{"formula": "bare Ru(0001)", "case": "band of the scissor of CH2 bonded to three Ru (one mode per cell) at the reacting site after the step Me* → CH2* + H* (earlier: Me is adsorbed alone), 1.0 nm² cell", "xc": "PBEsol", "remark": "not checked against measurements; the product may have lower forms", "IIR per cell (E ⊥ surface) [km/mol]": 5.3}
{"formula": "β-Si3N4(0001) functionalized with NH2 at 6.0/nm² and NH at 6.0/nm²", "case": "band of the symmetric N-H stretch of hydrogen-bonded NH2 bonded to Ru and Si (one mode per cell) at the reacting site after the step Ru(chd)(CO)3 → Ru(chd)(CO)2* + CO (chd = 1,3-cyclohexadiene), 1.5 nm² cell", "xc": "PBEsol", "remark": "the product may have lower forms", "average length of the stretching bonds [Å]": 1.037}
{"formula": "cubic titanium nitride", "sg": "Fm-3m", "case": "P bound to the Ti vacancy, P next to 3 N", "xc": "r²SCAN", "remark": "not checked against measurements; the small cell strains the interstitial, raising its energy", "binding energy of interstitial phosphorus to the vacancy excluding ZPE (positive for attraction) [eV]": 5.09, "vacancy trapping energy of interstitial phosphorus with zero-point correction (positive when trapping is favorable) [eV]": 5.11}
{"formula": "HfZrO4", "sg": "Pc", "case": "vacancy of O next to a vacancy of O, on the O site with 2 Hf + 2 Zr neighbours at a mean 2.19 Å and the O site with 2 Hf + 2 Zr neighbours at a mean 2.19 Å, net spin 0 μB at charge 0 and 1 μB at charge -1, in a metastable form at charge 0", "xc": "HISS", "remark": "one charge is never the lowest (negative U); from an extrapolated curve; such barriers missed their lab check, and real ones can be far lower", "classical electron capture barrier at charge 0 from the configuration coordinate diagram [eV]": 0.00}